DFT results

| formula | space group | system | theory | remark | result |
|---|---|---|---|---|---|
| ZrMo5Ge2 | P-4m2 | - | r2SCAN meta-GGA | - | phonon-limited basal-plane resistivity at 300 K 26.87 μΩ cm; c-axis ρ_e-ph at 300 K 38.73 μΩ cm; electron-phonon coupling constant λ 0.511; electronic mean free path ℓ at 300 K 4.681 nm |
| ZnSc2SnN4 | I-4 | - | r²SCAN+D3(BJ) | - | volume 14 Å³ per atom |
| Li2GeSe2Te | Imm2 | - | HSE06 hybrid DFT | - | electron band mass 0.31 m_e |
| BeZn2O3 | Imm2 | - | HSE06 hybrid DFT | - | E_form -1.9 eV per atom |
| BaSrCa2P2O | I4mm | -1% uniaxial strain along [001] | MACE-MPA-0 (machine-learned potential) | without LO-TO splitting | top zone-centre optical mode 373 1/cm |
| CaPd2GeSi | I4mm | - | DFT (PBEsol) | - | min. optical phonon freq. at Γ (imag. as negative) 104.9 1/cm; phonon-limited basal-plane resistivity at 300 K 23.65 μΩ cm; c-axis ρ_e-ph at 300 K 16.71 μΩ cm; electron-phonon coupling constant λ 0.480; electronic mean free path ℓ at 300 K 5.970 nm |
| AlNbO4 (aluminum niobate) | Pnc2 | +2.4% [100] uniaxial strain | SevenNet-0 (machine-learned potential) | without LO-TO splitting | top zone-centre optical mode 821 1/cm |
| CuAu-I GaAlAs2 | - | -2.25% (100) biaxial strain, out-of-plane dimension fixed | PET-OMat-S (machine-learned potential) | - | strain-induced change in total energy 12.12 meV atom⁻¹; direction-averaged in-plane stress σ_ip (positive for tension) -3.827 GPa |
| Sn2PtS6 | C2/m | - | OFR2 | - | electron band mass 0.45 m_e |
| antiperovskite Sr3PbO | - | (110) biaxial strain, ε = -1% | DFT (PBEsol) | without LO-TO splitting | top zone-centre optical mode 255 1/cm |
| Mg2Zn3Se4Te | R3m | -3.6% [1-100] uniaxial strain | HSE06 hybrid DFT | without LO-TO splitting | top zone-centre optical mode 341 1/cm |
| Ta2PtAl3 | P6_3/mmc | cell parameters taken from Ta2NiAl3 | HSE06 hybrid DFT | - | calculated bandgap energy 0.0 eV |
| Ag3AuSe2 | R32 | +1% uniaxial strain along [11-20] | r2SCAN meta-GGA | - | mean ε_trans -0.406 % |
| Cu3NbS2Te2 | Cmm2 | - | r2SCAN meta-GGA | - | calculated minimum direct band gap 1.626 eV |
| K2MgZnF6 | Fm-3m | - | PET-OMAD-S (machine-learned potential) | - | S-wave velocity of the polycrystalline material 3.327 km s⁻¹; Debye temperature from elastic constants 468.6 K |
| kesterite AgCuZnSnSe4 | - | - | DFT-LDA | doubtful: it includes the strain energy of another functional's geometry | E_form -0.3 eV per atom |
| Cd3Zn3SeTe5 | P3m1 | +3% strain along the [0001] axis, no transverse cell relaxation | PET-MAD-S 1.6+D3(BJ) (machine-learned potential) | - | strain-induced change in total energy 7.285 meV atom⁻¹; uniaxial stress σ (positive in tension) 2.534 GPa |
| Cd3Zn2STe4 | Cm | - | r²SCAN+SOC | - | hole effective mass (harmonic mean over directions) 0.202 m_e |
| Pb4SSe2Te | P2/m | +1.6% (001) biaxial strain, out-of-plane dimension fixed | PET-OMat-S (machine-learned potential) | - | min. optical phonon freq. at Γ (imag. as negative) -61.72 1/cm |
| ScIn3AlN5 | R3m | +1% uniaxial strain along [1-100] | SevenNet-l3i5 (machine-learned potential) | - | volume 15 Å³ per atom |
| Ti2Ni2Cu2InAl | P-4m2 | cell parameters taken from Ti2Pt2Cu2InAl | BEEF-vdW | - | density of states within about 0.2 eV of the Fermi energy 0.614 states/eV per atom |
| Y2Mn2CoCuGe4 | C222 | - | HSE06 hybrid DFT | - | volume 18 Å³ per atom |
| Sc2Ti4O11 | C2/m | - | HSE06 hybrid DFT | - | calculated minimum direct band gap 4.389 eV |
| MgGa2O4 | Cmcm | - | HSE06 hybrid DFT | - | E_form -2.1 eV per atom |
| Ba2HFI2 | P-4m2 | +1.6% strain along the [110] axis, no transverse cell relaxation | DFT (PBEsol) | - | static dielectric constant ε_0 10 |
| K2In2SiGe3O12 | P1 | - | HSE06 hybrid DFT | - | calculated bandgap energy 4.6 eV |
| Co2SiGe3 | Pn-3m | - | DFT-LDA | - | calculated bandgap energy 0.0 eV |
| K2AgIrCl6 | P-3m1 | +0.5% [1-100] uniaxial strain | HSE06 hybrid DFT | - | calculated minimum direct band gap 3.589 eV; strain-induced change in total energy 0.047 meV atom⁻¹; uniaxial stress σ (positive in tension) 0.071 GPa |
| LuTaN2O | Ima2 | on the lattice of LaTaN2O | DSH+SOC | - | calculated bandgap energy 2.6 eV |
| Ba2Y2Ag2SeS5 | Cm | - | HSE06 hybrid DFT | - | calculated minimum direct band gap 2.022 eV |
| Sc2TiN3 | Immm | - | HSE06 hybrid DFT | - | E_form -2.0 eV per atom |
| KNaLi2Te2 | P4mm | - | PBEsol on HSE06 bands with spin–orbit coupling | - | orientation-averaged electron mobility at 300 K 80.44 cm² V⁻¹ s⁻¹; μ_n (⊥ c, T = 300 K) 84.26 cm² V⁻¹ s⁻¹; c-axis electron mobility at 300 K 72.79 cm² V⁻¹ s⁻¹ |